## Ir4Al(100) slab (I4/m), d_slab = 9.0 Å
LDA results
remark: doubtful: it includes the strain energy of another functional's geometry
surface energy γ: 3.52 J m-2

## RbCa2Cl5 (Immm), (100) surface, 6.3 Å film
PBEsol results
surface energy γ: 0.33 J m-2

## CrMnSb2O8(010) slab (Cmmm), d_slab = 9.9 Å
PET-OMat-S (machine-learned potential) results
remark: not the ground state
surface energy γ: 0.50 J m-2

## Cs2SnCl2At2(100) slab (I4/mmm), d_slab = 5.6 Å
PBEsol results
surface energy γ: 0.12 J m-2

## YScInAl(110) slab (F-43m), d_slab = 5.0 Å
rev-vdW-DF2 results
remark: doubtful: it includes the strain energy of another functional's geometry
surface energy γ: 1.16 J m-2

## TaRhNiCu (I-4m2), (100) surface, 3.8 Å film
HSE06 results
remark: doubtful: it includes the strain energy of another functional's geometry
surface energy γ: 2.52 J m-2

## TiAs (P213), (001) surface, 12.5 Å film
PBEsol results
surface energy γ: 1.42 J m-2

## SrCaAg2As2 (P-3m1), (11-20) surface, 6.7 Å film
HSE06 results
remark: doubtful: it includes the strain energy of another functional's geometry
surface energy γ: 0.86 J m-2

## BaSr3Sb2O (I4mm), (100) surface, 5.0 Å film
r2SCAN results
surface energy γ: 0.61 J m-2

## TaPt2Ni(100) slab (Pmmn), d_slab = 11.0 Å
optB86b-vdW results
remark: doubtful: it includes the strain energy of another functional's geometry
surface energy γ: 2.38 J m-2

## Ti4Nb3(001) slab (I4/mmm), d_slab = 11.1 Å
r2SCAN results
surface energy γ: 2.56 J m-2

## Co6Pd(11-20) slab (R-3m), d_slab = 5.0 Å
MEAM (force field) results
surface energy γ: 2.11 J m-2

## CaZn(110) slab (Pm-3m), d_slab = 5.1 Å
PBEsol results
surface energy γ: 0.70 J m-2

## Fe3Co3Ni(110) slab (I4mm), d_slab = 5.2 Å
r2SCAN results
surface energy γ: 2.51 J m-2

## BaCoSi2(100) slab (Pmmn), d_slab = 3.9 Å
vdW-DF3-opt1 results
remark: doubtful: it includes the strain energy of another functional's geometry
surface energy γ: 1.25 J m-2

## La5Ga4Al(101) slab (P4/mmm), d_slab = 3.6 Å
HSE06 results
remark: doubtful: it includes the strain energy of another functional's geometry
surface energy γ: 1.09 J m-2